Calculated properties

crystal & symmetry & case & functional & remark & result \\
\hline
CuBa2O3 & Immm & ε_biax = -0.75% in the (001) plane & HSE06 & - & computed band-gap energy 0.00 eV \\
C54 titanium disilicide & Fddd & (001)-plane biaxial strain: -3.6%, cell clamped out of plane & PBEsol & - & DOS near EF (about ±0.2 eV) 0.356 states/eV per atom; energy difference ΔE with respect to the unstrained lattice 46.23 meV atom⁻¹; average in-plane normal stress (+ tensile, − compressive) -16.50 GPa \\
SnAlO3 & P-31m & lattice fixed to that of AlGeO3 & PBEsol & without LO-TO splitting & maximum zone-center phonon frequency (no LO-TO splitting) 842 cm-1 \\
ZrMnO3 & R-3 & - & PET-OMat-S (machine-learned potential) & - & frequency of the lowest Γ-point optical mode (negative values denote imaginary frequencies) 136.9 cm-1 \\
lithium chromium oxide & Cmcm & - & PBEsol+U & - & net magnetic moment μ 0.00 μB per atom \\
Ca2SrBaO4 & P4/mmm & - & PBEsol & doubtful & mh* (harmonic average over directions) 0.781 mₑ \\
MnP-type PdSi & Pnma & -1% biaxial strain in the (001) plane & r2SCAN & - & frequency of the lowest Γ-point optical mode (negative values denote imaginary frequencies) 92.54 cm-1 \\
AlIn2N3 & P3m1 & ε_biax = -1% in the (0001) plane & r2SCAN & without LO-TO splitting & maximum zone-center phonon frequency (no LO-TO splitting) 764 cm-1 \\